Computed values

Compound; Space group; Case; Method; Remark; Result
low quartz (silicon(IV) oxide); -; arsenic at the silicon position; r²SCAN; -; "distance from the As atom to its nearest neighbour, O (charge -1) 1.81 Å; displacement of the As atom from the lattice site (charge -1) 0.45 Å"
B-ditantalum pentoxide; -; interstitial arsenic atom; DD-RSH-CAM; this charge state isn't settled; "distance from the As atom to its nearest neighbour, O (charge +5) 1.78 Å; distance from the As atom to its nearest neighbour, O (charge +3) 1.79 Å; distance from the As atom to its nearest neighbour, O (charge -1) 2.00 Å; distance from the As atom to its nearest neighbour, O (charge -2) 2.00 Å"
wurtzite beryllium monoxide; #186; arsenic at the beryllium position; DD-RSH-CAM; -; "distance from the As atom to its nearest neighbour, O (charge -1) 1.97 Å; displacement of the As atom from the lattice site (charge -1) 0.40 Å; distance from the As atom to its nearest neighbour, O (charge -3) 1.95 Å; displacement of the As atom from the lattice site (charge -3) 0.79 Å; distance from the As atom to its nearest neighbour, Be (charge -5) 2.16 Å; displacement of the As atom from the lattice site (charge -5) 0.36 Å"
hafnium zirconate; #2; arsenic at the oxygen position, ordered alloy, Wyckoff 2i, site environment 1 Hf + 2 Zr + 1 O, d_avg = 2.20 Å; DD-RSH-CAM; -; "distance from the As atom to its nearest neighbour, O (charge +5) 1.75 Å; displacement of the As atom from the lattice site (charge +5) 1.98 Å; distance from the As atom to its nearest neighbour, O (charge +3) 1.79 Å; displacement of the As atom from the lattice site (charge +3) 1.41 Å; distance from the As atom to its nearest neighbour, O (charge +1) 1.93 Å; displacement of the As atom from the lattice site (charge +1) 1.43 Å"
alpha-aluminum(III) oxide; #167; interstitial arsenic atom; DD-RSH-CAM; -; "distance from the As atom to its nearest neighbour, O (charge +3) 1.73 Å; distance from the As atom to its nearest neighbour, O (charge +1) 1.89 Å; distance from the As atom to its nearest neighbour, O (charge -1) 1.76 Å"
magnesium monoxide; -; arsenic at the magnesium position; DD-RSH-CAM; -; "distance from the As atom to its nearest neighbour, O (charge -1) 2.06 Å; displacement of the As atom from the lattice site (charge -1) 0.66 Å; distance from the As atom to its nearest neighbour, O (charge -2) 2.00 Å; displacement of the As atom from the lattice site (charge -2) 0.80 Å; distance from the As atom to its nearest neighbour, O (charge -3) 1.88 Å; displacement of the As atom from the lattice site (charge -3) 1.11 Å"
zircon-type ZrSiO₄; -; arsenic at the zirconium position; r²SCAN; -; "distance from the As atom to its nearest neighbour, O (charge +1) 1.86 Å; displacement of the As atom from the lattice site (charge +1) 0.41 Å; distance from the As atom to its nearest neighbour, O (charge 0) 1.95 Å; displacement of the As atom from the lattice site (charge 0) 0.36 Å"
rutile germanium(IV) oxide; #136; arsenic at the oxygen position; DD-RSH-CAM; -; "distance from the As atom to its nearest neighbour, O (charge +5) 1.77 Å; displacement of the As atom from the lattice site (charge +5) 1.39 Å; distance from the As atom to its nearest neighbour, O (charge +3) 1.80 Å; displacement of the As atom from the lattice site (charge +3) 1.19 Å; distance from the As atom to its nearest neighbour, Ge (charge 0) 2.18 Å; displacement of the As atom from the lattice site (charge 0) 0.37 Å"
tetragonal lead(II) titanate; #99; interstitial arsenic atom; r²SCAN; -; "distance from the As atom to its nearest neighbour, O (charge +5) 1.79 Å; distance from the As atom to its nearest neighbour, O (charge +3) 1.86 Å; distance from the As atom to its nearest neighbour, O (charge -1) 1.85 Å"
cubic ceric oxide; -; interstitial arsenic atom; r²SCAN; -; "distance from the As atom to its nearest neighbour, O (charge +5) 1.74 Å; distance from the As atom to its nearest neighbour, O (charge +3) 1.90 Å; distance from the As atom to its nearest neighbour, O (charge +2) 1.92 Å"
tungstia; #14; arsenic at the tungsten position; DD-RSH-CAM; this charge state isn't settled; "distance from the As atom to its nearest neighbour, O (charge -1) 1.69 Å; displacement of the As atom from the lattice site (charge -1) 0.03 Å; distance from the As atom to its nearest neighbour, O (charge -2) 1.68 Å; displacement of the As atom from the lattice site (charge -2) 0.05 Å"
α-gallium sesquioxide; -; arsenic at the oxygen position; DD-RSH-CAM; -; "distance from the As atom to its nearest neighbour, O (charge +3) 1.78 Å; displacement of the As atom from the lattice site (charge +3) 1.34 Å; distance from the As atom to its nearest neighbour, O (charge +1) 1.87 Å; displacement of the As atom from the lattice site (charge +1) 0.77 Å; distance from the As atom to its nearest neighbour, Ga (charge -1) 2.21 Å; displacement of the As atom from the lattice site (charge -1) 0.07 Å"